First-principles data

According to DFT (PBE), Fe3GaO6 (space group R3) (+0.5% biaxial strain in the (0001) plane) has a net moment of 0.50 μB per atom.